With ωB97M-V//PBE0-D3(BJ), we obtain for the gas-phase reaction HfCl3(OiPr) → HfCl3(OH) + propene (remark: not checked against measurements) a G(products) − G(reactants) at 500 K and 1 bar of -14 kJ mol⁻¹. With PBEsol, we obtain for the band of the C-H stretch of CH3 bonded to In and Mo (the lower in wavenumber of 2 such; one mode per cell) at the reacting site after the step InMe3 → InMe2* + Me* on bare Mo(110) (1.1 nm² cell) (remark: such values missed their lab check in r2SCAN+rVV10; the product may have lower forms) a wave number (harmonic) of 2326 1/cm. Calculations on an In atom (bonded to 5 O at 2.02 to 2.23 Å) in a-In-Zn-O (cation ratio In:Zn = 1:1) (quenched, defect-free, sample ID 6) with LAK on r2SCAN geometries (remark: such values missed their lab check, which had only other elements; a learned potential made the glass) yield an indium-115 quadrupolar coupling C_Q of -323 MHz. Calculations on gaseous GaO2 (name: gallium dioxide) with G0W0@ωB97X-D3(BJ)//ωB97X-D3(BJ) (remark: not checked against measurements) yield a vertical ionization energy from occupied level 1 (counted from the HOMO, degenerate levels as one) of 10.6 eV, a vertical ionization energy from occupied level 2 (counted from the HOMO, degenerate levels as one) of 10.8 eV, a vertical ionization energy from occupied level 3 (counted from the HOMO, degenerate levels as one) of 12.5 eV, a vertical ionization energy from occupied level 4 (counted from the HOMO, degenerate levels as one) of 13.3 eV, a vertical ionization energy from occupied level 5 (counted from the HOMO, degenerate levels as one) of 14.1 eV and a vertical ionization energy from occupied level 6 (counted from the HOMO, degenerate levels as one) of 15.2 eV. With HSE06, we obtain for a Ru atom occupying a Ti lattice site in rutile TiO2 (P4_2/mnm, No. 136) (charge -1, spin 1/2, about D2h symmetry, nucleus: O with 3 Ti at 1.93 to 2.01 Å, 4.08 Å from the atom with the most spin, mean of 8 alike) a principal component of A(¹⁷O) with the smallest absolute value of 0.00 MHz, an intermediate-magnitude principal value of the ¹⁷O hyperfine tensor of 0.03 MHz, a principal component of A(¹⁷O) with the largest absolute value of -0.99 MHz and a core correction A_1c to the ¹⁷O Fermi-contact hyperfine coupling of 0.16 MHz. Calculations on an O atom (bonded to 2 In and 1 Ga; 4.00 Å from the defect) at interstitial H (charge +1; as a hydroxyl; nearest metals Ga at 2.4 Å, In at 2.6 Å, In at 2.7 Å, In at 2.9 Å and In at 3.1 Å) in a-In-Ga-O (cation ratio In:Ga = 3:1) with HSE06 on r2SCAN geometries (remark: such values missed their lab check; a learned potential made the glass) yield a ¹⁷O C_Q of 3.61 MHz. Calculations on F on C's site next to Mg on Si's site in 4H-SiC (P63mc) (4H polytype, charge 0, spin 1/2, on the hexagonal site of C and the quasi-cubic site of Si, about C1 symmetry, nucleus: C with 4 Si at 1.85 to 1.90 Å, 1.85 Å from the atom with the most spin) with HSE06 (remark: this charge is never the stable one) yield a carbon-13 contact hyperfine coupling of 13.5 MHz, a dipolar ¹³C hyperfine coupling constant T (A∥ = a_iso + 2T) of 4.77 MHz, a N↑ − N↓ in the atom's Voronoi cell of 0.050 electrons, a s-orbital spin population in the atom's PAW sphere of 0.002 electrons and a site-projected net spin of p character (PAW sphere) of 0.018 electrons. Calculations on the equilibrium between [Ga(H2O)6]³⁺ + C6H6NO6³⁻ and [Ga(C6H6NO6)(H2O)2] + 4 H2O in water (ligand, in any protonation state: nitrilotriacetate) with PBE0-D3(BJ)/SMD//B3LYP-D4 with no outer waters (remark: the same calculation in ωB97M-V/SMD missed its lab check; the method's mean absolute error on like measurements is 10.0 log units) yield a log K for binding at 25 °C of 50.1.